crystal, symmetry, functional, result
hexagonal In₅Ga₅Sn, #187, r2SCAN, absorptive part of the interband relative permittivity at 0.5 eV 215; absorptive part of the interband relative permittivity at 0.75 eV 140; absorptive part of the interband relative permittivity at 1 eV 106; absorptive part of the interband relative permittivity at 1.25 eV 67; absorptive part of the interband relative permittivity at 1.5 eV 46; absorptive part of the interband relative permittivity at 2 eV 23
PtAuInTe3, Cmcm, r2SCAN+rVV10, absorptive part of the interband relative permittivity at 0.5 eV 64; absorptive part of the interband relative permittivity at 0.75 eV 61; absorptive part of the interband relative permittivity at 1 eV 41; absorptive part of the interband relative permittivity at 1.25 eV 35; absorptive part of the interband relative permittivity at 1.5 eV 33; absorptive part of the interband relative permittivity at 2 eV 20
cubic MgCuAu₂, #225, r2SCAN, absorptive part of the interband relative permittivity at 3 eV 6.0; absorptive part of the interband relative permittivity at 5 eV 3.3
rhombohedral Sc₂SnP, #166, r2SCAN, absorptive part of the interband relative permittivity at 0.5 eV 25; absorptive part of the interband relative permittivity at 0.75 eV 25; absorptive part of the interband relative permittivity at 1 eV 26; absorptive part of the interband relative permittivity at 1.25 eV 28; absorptive part of the interband relative permittivity at 1.5 eV 27; absorptive part of the interband relative permittivity at 2 eV 11
hexagonal LaPt₂In, #194, r2SCAN, absorptive part of the interband relative permittivity at 3 eV 11; absorptive part of the interband relative permittivity at 5 eV 8.6
orthorhombic CaNi₂Al₁₀, #63, r2SCAN, absorptive part of the interband relative permittivity at 3 eV 18; absorptive part of the interband relative permittivity at 5 eV 5.8
Sc2MgGaC, P4/mmm, r2SCAN, absorptive part of the interband relative permittivity at 3 eV 15; absorptive part of the interband relative permittivity at 5 eV 7.4
monoclinic LaPd₉Zn₃, #12, r2SCAN, absorptive part of the interband relative permittivity at 3 eV 14; absorptive part of the interband relative permittivity at 5 eV 5.7
tetragonal Y₂Zn₅Ga₃, #115, r2SCAN, absorptive part of the interband relative permittivity at 3 eV 17; absorptive part of the interband relative permittivity at 5 eV 7.9
tetragonal LaZr₂Pt₂, #139, r2SCAN, absorptive part of the interband relative permittivity at 3 eV 9.1; absorptive part of the interband relative permittivity at 5 eV 12
orthorhombic Ti₂Co₃Pt₃, #47, r2SCAN, absorptive part of the interband relative permittivity at 3 eV 26; absorptive part of the interband relative permittivity at 5 eV 7.6
cubic Mo₆ZnSi, #200, r2SCAN, absorptive part of the interband relative permittivity at 0.5 eV 80; absorptive part of the interband relative permittivity at 0.75 eV 65; absorptive part of the interband relative permittivity at 1 eV 52; absorptive part of the interband relative permittivity at 1.25 eV 45; absorptive part of the interband relative permittivity at 1.5 eV 40; absorptive part of the interband relative permittivity at 2 eV 32
tetragonal Ca₂Cu₃AgAs₄, #115, r2SCAN, absorptive part of the interband relative permittivity at 0.5 eV 44; absorptive part of the interband relative permittivity at 0.75 eV 28; absorptive part of the interband relative permittivity at 1 eV 15; absorptive part of the interband relative permittivity at 1.25 eV 9.4; absorptive part of the interband relative permittivity at 1.5 eV 6.5; absorptive part of the interband relative permittivity at 2 eV 5.7
Hf4Ni3Al16, P4/mmm, r2SCAN, absorptive part of the interband relative permittivity at 3 eV 17; absorptive part of the interband relative permittivity at 5 eV 11
tetragonal Mg₂Zr₂Zn, #139, r2SCAN, absorptive part of the interband relative permittivity at 3 eV 15; absorptive part of the interband relative permittivity at 5 eV 4.7
B2 VRu, #221, r2SCAN, absorptive part of the interband relative permittivity at 0.5 eV 37; absorptive part of the interband relative permittivity at 0.75 eV 25; absorptive part of the interband relative permittivity at 1 eV 24; absorptive part of the interband relative permittivity at 1.25 eV 29; absorptive part of the interband relative permittivity at 1.5 eV 30; absorptive part of the interband relative permittivity at 2 eV 33
CaFeSn3, I4mm, r2SCAN, absorptive part of the interband relative permittivity at 0.5 eV 78; absorptive part of the interband relative permittivity at 0.75 eV 53; absorptive part of the interband relative permittivity at 1 eV 28; absorptive part of the interband relative permittivity at 1.25 eV 24; absorptive part of the interband relative permittivity at 1.5 eV 27; absorptive part of the interband relative permittivity at 2 eV 25
tetragonal Ca₂PdAu₃Zn₄, #115, r2SCAN, absorptive part of the interband relative permittivity at 0.5 eV 121; absorptive part of the interband relative permittivity at 0.75 eV 66; absorptive part of the interband relative permittivity at 1 eV 37; absorptive part of the interband relative permittivity at 1.25 eV 26; absorptive part of the interband relative permittivity at 1.5 eV 18; absorptive part of the interband relative permittivity at 2 eV 12
Hf3ZrN2, P-3m1, r2SCAN, absorptive part of the interband relative permittivity at 0.5 eV 25; absorptive part of the interband relative permittivity at 0.75 eV 16; absorptive part of the interband relative permittivity at 1 eV 21; absorptive part of the interband relative permittivity at 1.25 eV 20; absorptive part of the interband relative permittivity at 1.5 eV 14; absorptive part of the interband relative permittivity at 2 eV 15
monoclinic BiRe₂O₆, #15, r2SCAN, absorptive part of the interband relative permittivity at 0.5 eV 13; absorptive part of the interband relative permittivity at 0.75 eV 15; absorptive part of the interband relative permittivity at 1 eV 14; absorptive part of the interband relative permittivity at 1.25 eV 11; absorptive part of the interband relative permittivity at 1.5 eV 11; absorptive part of the interband relative permittivity at 2 eV 5.0
rock-salt ScP, #225, r2SCAN, absorptive part of the interband relative permittivity at 0.5 eV 2.3; absorptive part of the interband relative permittivity at 0.75 eV 0.43; absorptive part of the interband relative permittivity at 1 eV 4.0; absorptive part of the interband relative permittivity at 1.25 eV 16; absorptive part of the interband relative permittivity at 1.5 eV 16; absorptive part of the interband relative permittivity at 2 eV 14
Zr8RhPd3, P4/mmm, r2SCAN, absorptive part of the interband relative permittivity at 0.5 eV 47; absorptive part of the interband relative permittivity at 0.75 eV 43; absorptive part of the interband relative permittivity at 1 eV 41; absorptive part of the interband relative permittivity at 1.25 eV 30; absorptive part of the interband relative permittivity at 1.5 eV 31; absorptive part of the interband relative permittivity at 2 eV 27
Tl4Br3F2, C2/m, r2SCAN+rVV10, absorptive part of the interband relative permittivity at 0.5 eV 13; absorptive part of the interband relative permittivity at 0.75 eV 7.2; absorptive part of the interband relative permittivity at 1 eV 4.7; absorptive part of the interband relative permittivity at 1.25 eV 2.4; absorptive part of the interband relative permittivity at 1.5 eV 0.79; absorptive part of the interband relative permittivity at 2 eV 2.3
tetragonal SrEuMnO₄, #107, r2SCAN+U, absorptive part of the interband relative permittivity at 3 eV 1.3; absorptive part of the interband relative permittivity at 5 eV 5.4
orthorhombic Au₂PdAl, #69, r2SCAN, absorptive part of the interband relative permittivity at 0.5 eV 56; absorptive part of the interband relative permittivity at 0.75 eV 38; absorptive part of the interband relative permittivity at 1 eV 33; absorptive part of the interband relative permittivity at 1.25 eV 23; absorptive part of the interband relative permittivity at 1.5 eV 28; absorptive part of the interband relative permittivity at 2 eV 15
monoclinic La₈IrAg₂, #12, r2SCAN, absorptive part of the interband relative permittivity at 3 eV 9.2; absorptive part of the interband relative permittivity at 5 eV 5.0
tetragonal Sc₃NiIr₂, #123, r2SCAN, absorptive part of the interband relative permittivity at 3 eV 7.9; absorptive part of the interband relative permittivity at 5 eV 16
rhombohedral BaPt₂Ga, #166, r2SCAN, absorptive part of the interband relative permittivity at 0.5 eV 56; absorptive part of the interband relative permittivity at 0.75 eV 40; absorptive part of the interband relative permittivity at 1 eV 24; absorptive part of the interband relative permittivity at 1.25 eV 12; absorptive part of the interband relative permittivity at 1.5 eV 13; absorptive part of the interband relative permittivity at 2 eV 9.5
cubic UCo₂, #227, r2SCAN, absorptive part of the interband relative permittivity at 3 eV 32; absorptive part of the interband relative permittivity at 5 eV 10
ScMg14In, P4/mmm, r2SCAN, absorptive part of the interband relative permittivity at 0.5 eV 166; absorptive part of the interband relative permittivity at 0.75 eV 96; absorptive part of the interband relative permittivity at 1 eV 52; absorptive part of the interband relative permittivity at 1.25 eV 34; absorptive part of the interband relative permittivity at 1.5 eV 24; absorptive part of the interband relative permittivity at 2 eV 11
orthorhombic CoIrPd, #59, r2SCAN, absorptive part of the interband relative permittivity at 0.5 eV 121; absorptive part of the interband relative permittivity at 0.75 eV 95; absorptive part of the interband relative permittivity at 1 eV 77; absorptive part of the interband relative permittivity at 1.25 eV 64; absorptive part of the interband relative permittivity at 1.5 eV 49; absorptive part of the interband relative permittivity at 2 eV 32
MgZn2-type ZrOs₂, -, r2SCAN, absorptive part of the interband relative permittivity at 3 eV 20; absorptive part of the interband relative permittivity at 5 eV 12